DFT results

Formula	Symmetry	Functional	Remark	Energy of mixing from Mg2SnGeP4 and Mg2SnGeAs4 in the I-4 structure [meV/atom]
SnMg2GeAs2P2	#5	HSE06	doubtful: it includes the strain energy of another functional's geometry	4.363